Si(100)-(2×1), with one Cl on each dimer atom, surface Si atom (bonded to 3 Si, and to C of the adsorbate; 1.8 Å below the adsorbate-free surface's top heavy atom) beside reacted 3-hexyne (turned into C6H10Cl (with Cl from the slab, on Si)), coverage 0.85 per nm²; r²SCAN+rVV10 (remark: other products may be lower); shortest bond length Si-Si: 2.37 Å; longest bond length Si-Si: 2.43 Å; bond length Si-C (to the adsorbate): 1.88 Å
clean (001)-oriented C54 TiSi₂ surface, surface Si atom (bonded to 2 Si and 4 Ti, and to Zr of the adsorbate; 0.1 Å below the adsorbate-free surface's top heavy atom; one of 2 alike) beside intact adsorbed ZrCl4, adsorbate coverage of 0.64 per nm²; r²SCAN+rVV10 (remark: the thin slab distorts; the surface is metastable, as it has a lower form; partly dissociated, with a bond stretched by over 18%); shortest bond length Si-Si: 2.43 Å; longest bond length Si-Si: 2.62 Å; shortest bond length Si-Ti: 2.53 Å; longest bond length Si-Ti: 2.79 Å; bond length Si-Zr (to the adsorbate): 2.58 Å
Si₀.₅Ge₀.₅(100) with all dimers as OH–Si–Ge–H, alternating in orientation along the row, surface Si atom (bonded to 2 Si and Ge, and to O of the adsorbate; 2.8 Å below the adsorbate-free surface's top heavy atom) beside reacted O2 (inserted into a surface Si-Si bond), adsorbate coverage of 0.82 per nm²; r²SCAN+rVV10 (remark: one random arrangement of the alloy; other products may be lower); shortest bond length Si-Si: 2.35 Å; longest bond length Si-Si: 2.39 Å; bond length Si-Ge: 2.38 Å; bond length Si-O (to the adsorbate): 1.69 Å